Simulation summary

According to r²SCAN+rVV10, AsS₂(100) with a Ni₃Sn₄(100) overlayer has an interface dipole potential of -0.33 eV. At the r²SCAN+rVV10 level, AlGaAs₂(100) [zincblende (110)] with a NbP(001) overlayer shows an interface dipole potential of -0.17 eV. At the r²SCAN+rVV10 level, Y₃Al₅O₁₂(110) with a NiSi(001) overlayer shows an interface dipole potential of 1.40 eV. According to r²SCAN+rVV10, LiH(100) with an orthorhombic perovskite BaTiO₃(100) overlayer has an interface dipole potential of 0.39 eV. According to r²SCAN+rVV10, Mg₂V₂O₇(001) with a BaMg₂Bi₂(0001) overlayer has an interface dipole potential of -0.40 eV. At the r²SCAN+rVV10 level, monoclinic HfZrO₄(001) [ferroelectric hafnia (100)] with a TaP(001) overlayer shows an interface dipole potential of -0.14 eV. According to r²SCAN+rVV10, SiSe₂(110) with a Bi₂O₂Se(103) overlayer has an interface dipole potential of 0.12 eV. According to r²SCAN+rVV10, I41md TaP(001) on Fm-3m ScN(100) has an interface dipole potential of 1.01 eV. At the r²SCAN+rVV10 level, B(101̄1) with a MoP(101̄1) overlayer shows an interface dipole potential of -0.55 eV. At the r²SCAN+rVV10 level, BiS₂(101̄) with a VNi₃(101) overlayer shows an interface dipole potential of -0.84 eV. At the r²SCAN+rVV10 level, WSe₂/BiTeI bilayer (remark: unreliable, as it has next to no gap) shows an interface dipole energy of -0.012 eV. According to r²SCAN+rVV10, PtSeTe on PdSe2 has an interface dipole energy of -0.164 eV.